According to r2SCAN+rVV10, AlSn2Se5F (Cm, no. 8) has a volume of 25 Å³/atom.
At the r2SCAN level, Ge2MoN4 (P2_1/m, no. 11) shows a volume of 11 Å³/atom.
At the r2SCAN level, ZnAl3O5 (P-1, no. 2) shows a volume of 9 Å³/atom.
According to r2SCAN+U, ZnCr2O2(PO4)2 (P2_1/c, no. 14) has a volume of 11 Å³/atom.
According to r2SCAN, Ba2CaRuSb3 (P3m1, no. 156) has a volume of 35 Å³/atom.
According to r2SCAN, ordered In0.25Ga0.75N (Pmn2_1, no. 31) has a volume of 12 Å³/atom.
At the r2SCAN level, PaRu3B (Pm-3m, no. 221) shows a volume of 15 Å³/atom.
At the r2SCAN level, La2MnN3 (Immm, no. 71) shows a volume of 15 Å³/atom.
At the r2SCAN level, BaLa5Ga3 (Pnma, no. 62) (spin-paired calculation) shows a volume of 32 Å³/atom.
At the r2SCAN+rVV10 level, SbSeS5 (P1) shows a volume of 28 Å³/atom.
At the r2SCAN level, Co2In2Si3 (P-3m1, no. 164) shows a volume of 16 Å³/atom.
According to r2SCAN, V2CrTcNiAlB4 (Pmm2, no. 25) has a volume of 10 Å³/atom.
At the r2SCAN+U level, Zn2CoMnO4 (Pc, no. 7) shows a volume of 12 Å³/atom.
At the r2SCAN level, Ca3Ag4Au3 (Pnma) shows a volume of 22 Å³/atom.
At the r2SCAN+U level, tetragonal CuFe2O4 shows a volume of 11 Å³/atom.
At the r2SCAN level, Cu4Nb3WO12 (Cm, no. 8) shows a volume of 14 Å³/atom.
According to r2SCAN+rVV10, Al2GeSb2 (P3m1) has a volume of 28 Å³/atom.
At the r2SCAN+rVV10 level, Ti2Ni3As4 (Pm, no. 6) shows a volume of 14 Å³/atom.
At the r2SCAN level, Ti4RuGe (C2/m, no. 12) shows a volume of 16 Å³/atom.
At the r2SCAN+rVV10 level, YMo2N5 (C2/c) shows a volume of 11 Å³/atom.
At the r2SCAN+U level, MgTi3O4 (Cm, no. 8) shows a volume of 11 Å³/atom.
According to r2SCAN, Ti4Ta2C5 (C2/m) has a volume of 11 Å³/atom.
At the r2SCAN level, YRhTiO5 (P2_1, no. 4) shows a volume of 12 Å³/atom.
According to r2SCAN+rVV10, Ru3Te5 (C2/c, no. 15) has a volume of 23 Å³/atom.